Calculated properties

Q: What does PBEsol0 give for the neutral Cu interstitial in O1 S1 Y1 (Cmce) (36 atoms per supercell) (remark: doubtful)?
A: The total spin moment m_s of the cell is 0.000 Bohr magnetons and the maximum site-projected spin moment is 0.000 Bohr magnetons.

Q: What does DFT-r2SCAN give for TaNb3N4O4 (C2)?
A: The K_0 is 204 GPa.

Task: estimate the WC result for O3 Se1 Sr1 (001) (P21/m) (12.5 Å thick film).
Answer: ionization energy 5.34 eV

Task: estimate the DFT (LDA) result for substitutional Nb on the W site (15-fold site) in B3 Co1 W3 (Cmcm) (1 out of 18).
Answer: density of states within about 0.4 eV of the Fermi energy 0.443 states/eV per atom

Q: What does DFT-HSE06 give for substitutional Nb on the Hf site (site 3 of 3) in Hf5 N6 Ti1 (P-6m2) (1 out of 20)?
A: The substitutional energy is 1.10 eV.

In experiments on Ta0.8Zr0.2C (alloy), the work function is 4.01 eV (polycrystal, 1800 K, effective work function for A = 120 A/cm2/K2, vacuum hot-pressed, thermionic emission).
Task: estimate the DFT-HSE06 result for C5 Ta4 Zr1 (001) (I4/mmm) (11.2 Å thick film).
Answer: vacuum work function 3.48 eV

Task: estimate the DFT-r2SCAN result for Cu6 Ge1 Sc2 (C2/m).
Answer: formation energy -0.24 eV/atom

Q: What does DFT-HSE06 give for substitutional Pt on the Pd site in Ag1 Mg1 Pd1 Sr1 (R3m) (1 out of 8)?
A: The substitutional energy is -0.32 eV.